{"compound": "ScZrNS", "space_group": "R3m, #160", "method": "r2SCAN meta-GGA", "average imaginary part of the interband relative permittivity (800–2500 nm)": 31}
{"compound": "NbAgIn2", "space_group": "P4/mmm, #123", "method": "r2SCAN meta-GGA", "n(In 5p) per atom summed over filled states": 2.2, "DOS-weighted average of E − EF over occupied In 5p states [eV]": -3.76}
{"compound": "YS2", "space_group": "Pnma, #62", "method": "r2SCAN meta-GGA", "CBM effective mass [m_0]": 0.40}
{"compound": "Y5Ag3", "space_group": "P4/mmm, #123", "method": "r2SCAN meta-GGA", "average Bader charge of Y [e]": 1.12, "average Bader charge of Ag [e]": -1.73}